binary-encounter-Bethe (BEB) theory on G0W0 levels//ωB97X-D3(BJ) predicts that gaseous TiF3(NH2) (name: amidotrifluorotitanium) (remark: not checked against measurements) has a total electron-impact ionization cross section at 12 eV of 0.0739 Å², a total electron-impact ionization cross section at 15 eV of 0.348 Å², a total electron-impact ionization cross section at 20 eV of 1.98 Å², a total electron-impact ionization cross section at 30 eV of 4.82 Å², a total electron-impact ionization cross section at 50 eV of 7.71 Å² and a total electron-impact ionization cross section at 70 eV of 8.90 Å².
PBEsol on HSE06 geometries predicts that Hg on Al's site in α-Al2O3 (R-3c) (charge +1, spin 1, about C3 symmetry, nucleus: O with 4 Al at 1.86 to 1.98 Å, 4.74 Å from the atom with the most spin, mean of 3 alike) has an isotropic ¹⁷O hyperfine coupling a of -1.89 MHz, an axial ¹⁷O hyperfine coupling b (A∥ = a + 2b) of -2.76 MHz, a quadrupole coupling eQVzz/h of ¹⁷O of 1.92 MHz and a net spin on the atom (in its Voronoi cell) of 0.033 electrons.
harmonic transition-state theory on r2SCAN+rVV10//rev-vdW-DF2 predicts that the reaction CH3OH* → CH3O* + H* on Al-terminated Ni2Al3(10-11) (remark: the same calculation in rev-vdW-DF2 missed its lab check on barriers) has a log10 of the forward rate constant in s⁻¹ (200 °C) of 10.7, a log10 of the forward rate constant in s⁻¹ (300 °C) of 11.0, a log10 of the forward rate constant in s⁻¹ (400 °C) of 11.3, a log10 of the backward rate constant in s⁻¹ (300 °C, per site at unit coverages) of -2.9 and a log10 of the reaction probability per collision from the gas (300 °C) of 0.0.
r2SCAN molecular dynamics gives the recoil ejection of HfBr from the surface of hydroxylated monoclinic HfO2(001), with 7.6 bridging OH per nm², then modified (OH replaced by Br: 5.7 per nm²) (kick along the outward normal to the group HfBr as a whole with ligands that it shared with its neighbours, which has 4 Hf-O, 1 Hf-Br and 1 Br-Hf bonds to the surface and whose Hf lies 2.67 Å below the highest atom, 1.06 nm² cell at 0 K) (remark: not checked against measurements) an outward kinetic energy left to the HfBr2O once it has escaped (estimated after a recoil of 16.35 eV) of 1.48 eV and an outward kinetic energy left to the HfBr2O once it has escaped (estimated after a recoil of 17.4 eV) of 2.52 eV.
DD-r2SCAN predicts that an O-site vacancy (VO) in cubic Sc2O3 (net spin 0 μB at charge 0 and 1 μB at charge -1) has a transition level above valence band (0/-1) of 6.02 eV and a transition level below conduction band (0/-1) of 0.69 eV.
DFT-PBEsol predicts that Mn at the Σ7 (0001) twist grain boundary in hcp Ru (0.75 solute atoms per nm²) (remark: the same calculation in r2SCAN missed its lab check) has a segregation energy from its most stable site in bulk Ru (negative if bound) (most stable site) of -0.08 eV.
HISS predicts that N on the B site (NB) in zinc blende BN (net spin 1 μB at charge -1 and 0 μB at charge -2, in a metastable form at charge -1) (remark: such barriers missed their lab check, and real ones can be far lower) has a classical capture barrier from the configuration-coordinate curves (electron capture at charge -1) of 0.07 eV and a Marcus capture barrier (electron capture at charge -1) of 0.12 eV.
HSE06//r2SCAN+rVV10 gives the reaction HF(g) → HF(surface, split or whole) on β-phase Si3N4(0001) with 6.0 OH and 6.0 NH per nm² and 0.7 HF per nm² adsorbed on it (1.50 nm² cell) (remark: not checked against measurements; the starting surface has a lower form) a mean reaction energy (from zero up to this coverage) of -0.85 eV.